Simulation summary

With RPBE, we obtain for tungsten monocarbide (WC) (P-6m2) (WC prototype, tensile loading in the [0001] direction at fixed hydrostatic pressure P = 4 GPa, other stresses relaxed, stress and strain referenced to equilibrium at P) (remark: past the first instability in r2SCAN) a tensile stress (true) at 15% extension of 87.8 GPa, a tensile stress (true) at 17.5% extension of 95.0 GPa, a tensile stress (true) at 20% extension of 99.8 GPa, a tensile stress (true) at 22.5% extension of 102.6 GPa, a tensile stress (true) at 25% extension of 104.0 GPa and a tensile stress (true) at 27.5% extension of 104.6 GPa.